Calculated properties

At the r2SCAN level, a Ga atom (with a share of the trapped electrons; neighbours O at 1.82, 1.87 and 1.99 Å; nearest metal Zn at 2.62 Å; 1.5 Å from the defect) at an O vacancy with one H 2.2 Å away (charge -1; as H on metal; the missing O was bonded to 1 Ga and 3 Zn; the metals nearest to the vacant site are Ga at 1.5 Å, Zn at 1.7 Å, Zn at 1.8 Å, Zn at 2.0 Å and Ga at 3.3 Å) in amorphous gallium-zinc oxide (1:1 Ga:Zn) (remark: not checked against measurements; a learned potential made the glass; metals trap two of the electrons; without the cell's charged background, about 0.2 eV higher per unit of positive charge; with the core hole its sign may differ) shows an initial-state Ga 1s binding-energy shift (relative to its element's mean in the defect-free film) of 0.01 eV and an initial-state Ga 1s binding-energy shift (relative to the same atom without the defect) of 0.22 eV. According to r2SCAN, a Ga atom (bonded to 4 O; 3.96 Å from the defect) at an O vacancy (charge +2; the missing O was bonded to 3 Ga; nearest metals Ga at 1.9 Å, Ga at 2.1 Å, Ga at 2.4 Å, Ga at 3.1 Å and In at 3.3 Å) in amorphous indium-gallium oxide (1:2 In:Ga) (remark: not checked against measurements; a learned potential made the glass; without the cell's charged background, about 0.2 eV higher per unit of positive charge; with the core hole its sign may differ) has an initial-state Ga 1s binding-energy shift (relative to its element's mean in the defect-free film) of 0.62 eV and an initial-state Ga 1s binding-energy shift (relative to the same atom without the defect) of 0.21 eV. According to r2SCAN, a Ga atom (bonded to 4 O; to 5 O without the defect; 3.16 Å from the defect) at interstitial H (charge +1; as a hydroxyl; nearest metals Ga at 2.3 Å, Ga at 2.5 Å, Ga at 2.5 Å, Ga at 2.7 Å and Ga at 3.2 Å) in amorphous In-Ga oxide (In:Ga = 1:5) (remark: not checked against measurements; a learned potential made the glass; without the cell's charged background, about 0.2 eV higher per unit of positive charge; with the core hole its sign may differ) has an initial-state Ga 1s binding-energy shift (relative to its element's mean in the defect-free film) of -0.02 eV and an initial-state Ga 1s binding-energy shift (relative to the same atom without the defect) of 0.22 eV. According to r2SCAN, a Ga atom (bonded to 5 O; 3.94 Å from the defect) at an O vacancy holding one H (charge +1; as H on metal; the missing O was bonded to 3 Ga; nearest metals Ga at 1.9 Å, Ga at 2.0 Å, Ga at 2.4 Å, Ga at 2.8 Å and Ga at 3.6 Å) in amorphous Ga₂O₃ (remark: not checked against measurements; a learned potential made the glass; without the cell's charged background, about 0.2 eV higher per unit of positive charge; with the core hole its sign may differ) has an initial-state Ga 1s binding-energy shift (relative to its element's mean in the defect-free film) of 0.04 eV and an initial-state Ga 1s binding-energy shift (relative to the same atom without the defect) of 0.47 eV. At the r2SCAN level, a Ga atom (bonded to 4 O; 3.22 Å from the defect) at an O vacancy with one H 2.8 Å away (charge -1; as H on metal; the missing O was bonded to 1 Ga and 2 Zn; the metals nearest to the vacant site are Zn at 1.5 Å, Ga at 1.6 Å, Zn at 1.9 Å, Zn at 3.2 Å and Zn at 3.5 Å) in amorphous gallium-zinc oxide (1:5 Ga:Zn) (remark: not checked against measurements; a learned potential made the glass; metals trap two of the electrons, and in HSE06 such forms are almost never as stable as charge +1; without the cell's charged background, about 0.2 eV higher per unit of positive charge; with the core hole its sign may differ) shows an initial-state Ga 1s binding-energy shift (relative to its element's mean in the defect-free film) of -0.02 eV and an initial-state Ga 1s binding-energy shift (relative to the same atom without the defect) of 0.02 eV. According to r2SCAN, a Ga atom (bonded to 5 O; 2.61 Å from the defect) at an O vacancy (charge +2; the missing O was bonded to 1 In, 1 Ga and 1 Zn; nearest metals Zn at 2.3 Å, In at 2.4 Å, Ga at 2.6 Å, In at 3.0 Å and In at 3.2 Å) in amorphous phase of In-Ga-Zn-O with 2:3:1 cation stoichiometry (remark: not checked against measurements; a learned potential made the glass; includes a lasting rearrangement of the glass; without the cell's charged background, about 0.2 eV higher per unit of positive charge; with the core hole its sign may differ) has an initial-state Ga 1s binding-energy shift (relative to its element's mean in the defect-free film) of 0.41 eV and an initial-state Ga 1s binding-energy shift (relative to the same atom without the defect) of 0.06 eV.